Compound & Case & Method & Remark & Segregation energy from layer 9 to layer 2, negative if favorable [eV] \\
\hline
Si(001)-(2×1):Br & neutral N atom on Si's site, 2.36 nm² surface cell & rev-vdW-DF2//r2SCAN+rVV10 & r2SCAN+rVV10 missed its lab check; includes a rearrangement of the surface; the dopant has lost some of that site's bonds & -0.67 \\